Computed values

| formula | case | theory | remark | E − EV of amorphous ZrO2 for the vertical 0 → -1 transition [eV] | energy gained by relaxing the defect in charge state -1 from the geometry of charge state 0 [eV] | E − EV of amorphous ZrO2 for the vertical -1 → 0 transition [eV] | energy gained by relaxing the defect in charge state 0 from the geometry of charge state -1 [eV] | mass-weighted displacement ΔQ between charge states 0 and -1 [amu^½ Å] |
|---|---|---|---|---|---|---|---|---|
| interstitial H near the interface of amorphous ZrO2 on amorphous Al2O3 | 0.6 Å into the amorphous Al2O3 from interface 1, bonded to 1 O at charge +1, bonded to 2 Zr at charge -1 | HSE06 | one site in one model; a metastable level; this method missed its lab check; includes rebonding | 5.09 | 2.95 | 0.26 | 1.88 | 7.0 |